| compound | system | functional | remark | result |
|---|---|---|---|---|
| amorphous InGaZnO4 | metal with a share of the trapped electrons at an O vacancy holding one H (charge -1; with two electrons trapped on metals) | r2SCAN ΔSCF | not checked against measurements; a learned potential made the glass; some sites may ionize in a larger cell; some sites include a lasting rearrangement of the glass; most sites are probably less stable than at charge +1 | dispersion (1 s.d.) of zinc 2p core-level shifts among the 19 such sites occupied by zinc 0.34 eV |
| amorphous gallium-zinc oxide (1:5 Ga:Zn) | metal atom (of those within 4 Å) whose 1s level changes most at interstitial H (charge +1) | r2SCAN ΔSCF | not checked against measurements; a learned potential made the glass; some sites include a lasting rearrangement of the glass | dispersion (1 s.d.) of zinc 2p core-level shifts among the 6 such sites occupied by zinc 0.29 eV |
| amorphous indium-zinc oxide (1:3 In:Zn) | nearest metal to an H on metal at an O vacancy holding one H (charge -1; with two electrons trapped on metals) | r2SCAN ΔSCF | not checked against measurements; a learned potential made the glass; most sites may ionize in a larger cell; some sites include a lasting rearrangement of the glass; most sites are probably less stable than at charge +1 | dispersion (1 s.d.) of zinc 2p core-level shifts among the 8 such sites occupied by zinc 0.29 eV |
| amorphous indium-zinc oxide (1:2 In:Zn) | metal atom (of those within 4 Å) whose 1s level changes most at interstitial H (charge +1) | r2SCAN ΔSCF | not checked against measurements; a learned potential made the glass; some sites aren't minima in HSE06; some sites include a lasting rearrangement of the glass | dispersion (1 s.d.) of zinc 2p core-level shifts among the 4 such sites occupied by zinc 0.27 eV |
| non-crystalline In–Ga–Zn oxide with [In]:[Ga]:[Zn] = 1:2:1 | metal with a share of the trapped electrons at interstitial H (charge -1; with two electrons trapped on metals) | r2SCAN ΔSCF | not checked against measurements; a learned potential made the glass; some sites may ionize in a larger cell; some sites include a lasting rearrangement of the glass; most sites are probably less stable than at charge +1 | dispersion (1 s.d.) of zinc 2p core-level shifts among the 4 such sites occupied by zinc 0.32 eV |
| amorphous In-Ga-Zn oxide (In:Ga:Zn = 1:1:2) | nearest metal to an H on metal at an O vacancy holding one H (charge -1; with two electrons trapped on metals) | r2SCAN ΔSCF | not checked against measurements; a learned potential made the glass; most sites may ionize in a larger cell; most sites include a lasting rearrangement of the glass; most sites are probably less stable than at charge +1 | dispersion (1 s.d.) of zinc 2p core-level shifts among the 7 such sites occupied by zinc 0.31 eV |